Simulation summary

Zr5Si3O (P63/mcm) / r2SCAN meta-GGA / phonon-limited resistivity at 300 K along the best direction in r2SCAN 30.71 μΩ cm / ratio of the highest to the lowest resistivity by direction in r2SCAN 2.67 / phonon-limited resistivity at 77 K by Ziman's formula in r2SCAN 5.97 μΩ cm / rise of the phonon-limited resistivity with temperature at 300 K in r2SCAN 0.389 % per K / Drude lifetime of the electrons at 300 K in r2SCAN 11.2 fs / plasma energy in r2SCAN 2.89 eV
ScCuBe$_{4}$ (Cmmm) / r2SCAN meta-GGA / phonon-limited resistivity at 300 K along the best direction in r2SCAN 9.75 μΩ cm / ratio of the highest to the lowest resistivity by direction in r2SCAN 1.29 / phonon-limited resistivity at 77 K by Ziman's formula in r2SCAN 0.81 μΩ cm / rise of the phonon-limited resistivity with temperature at 300 K 0.464 % per K / Drude lifetime of the electrons at 300 K in r2SCAN 14.1 fs / plasma energy in r2SCAN 5.62 eV